Computed values

La-doped wurtzite GaN with La on 8.33% of cation sites, (0001) epitaxial film, 0% biaxial strain, alloy modeled by one Ga44La4N48 SQS | r2SCAN+rVV10 | density: 6.197 g/cm³ | effective polar phonon frequency (perpendicular to c): 502 cm-1 | effective polar phonon frequency (along c): 475 cm-1
Al3Ta (space group I4/mmm), randomly placed Al vacancies, D022 structure, 6.2 per 100 lattice sites, or 8% of the Al sites | PBEsol | density: 6.88 g/cm³ | volume change from the perfect crystal with as many sites (uncertain by 0.5 points or more): -1.3 %
Hf0.5Zr0.5O2:Si (6.25 cat%) in the monoclinic P21/c phase, epitaxial constraint: polar phase (111), biaxial strain +2%, orientation of lowest energy for this phase, 1 SQS, Hf15Zr15Si2O64 | r2SCAN+rVV10 | density: 7.921 g/cm³ | effective polar phonon frequency: 344 cm-1
polar orthorhombic (Pca21) ZrO2 with Si on 6.25% of the cation sites and Ce on 6.25% of the cation sites, stress-free, one quasi-random Zr28Si2Ce2O64 cell | r2SCAN+rVV10 | density: 5.960 g/cm³ | effective polar phonon frequency: 287 cm-1